## LaMnSbTe [P4/nmm], (101) surface
r2SCAN+rVV10 results
work function Φ: 4.41 eV